Simulation summary

We ran r2SCAN meta-GGA on argon trapped by the ruthenium vacancy in RuAl [Pm-3m, No. 221] (Ar coordinated by 8 Al and 6 Ru) and found that its vibrational energy ħω of Ar in the fixed host (lowest of three modes) is 20 meV, its vibrational energy ħω of Ar in the fixed host (middle of three modes) is 20 meV and its vibrational energy ħω of Ar in the fixed host (highest of three modes) is 20 meV.

We ran r2SCAN meta-GGA on interstitial Ar in TiN [Fm-3m] (most stable site, Ar takes a site of N and pushes that atom out, Ar next to 6 N and 6 Ti, host N displaced off the lattice sites) and found that its vibrational energy ħω of Ar in the fixed host (lowest of three modes) is 30 meV, its vibrational energy ħω of Ar in the fixed host (middle of three modes) is 35 meV and its vibrational energy ħω of Ar in the fixed host (highest of three modes) is 42 meV.